A Zn atom (with a share of the trapped electrons; neighbours O at 2.02, 2.02 and 2.03 Å; nearest metal In at 2.50 Å; 5.41 Å from the defect) at an O vacancy holding one H (charge -1; as H on metal; the missing O was bonded to 1 In and 3 Zn; nearest metals Zn at 1.7 Å, Zn at 1.9 Å, Zn at 2.6 Å, In at 3.1 Å and Ga at 3.3 Å) in amorphous InGaZnO4 was studied in HSE06 on r²SCAN geometries (remark: such values missed their lab check; a learned potential made the glass; metals trap two of the electrons, and in HSE06 such forms are almost never as stable as charge +1), where its quadrupole coupling C_Q of ⁶⁷Zn equals 21.0 MHz and its field-gradient asymmetry η equals 0.51.
Within r²SCAN on r²SCAN+rVV10 geometries, a Cl atom (in Cl3HOTa; bonded to Ta; Cl-Ta 2.38 Å; one of 2 alike) of the adsorbed product of the step O-TaCl4* + H2O → O-TaCl3(OH)* + HCl (earlier: TaCl5 binds at O-H and loses Cl as HCl) on α-cristobalite SiO2(101) slab with single (Q3) silanols at a coverage of 4.9 nm⁻² (adsorbed at a surface density of 0.61 × 10¹⁴ per cm²) (remark: the product may have lower forms) is found to have a Bader charge of Cl (ground state) of -0.60 e, a Bader charge of Cl (with the core hole, counting its charge) of 0.08 e, an adsorbate's gain of Bader electrons with the core hole (which overstates the charge transfer) of 0.19 and a range of the initial-state Cl 2p3/2 shifts over the like atoms (highest less lowest) of 0.22 eV.
Interstitial H in monoclinic HfO2 (P21/c) (charge -1, no free-carrier scattering, averaged over directions) was studied in PBEsol (partly with r²SCAN force constants) + T-matrix and Boltzmann transport (remark: the same calculation in r2SCAN missed its lab check on dopants that give free carriers; the defect's scattering is probably a little low; the host's anharmonic force constants fit less well than usual), where its threshold defect concentration (lowering the lattice thermal conductivity at 300 K by 10%) equals 7.3e+19 cm⁻³.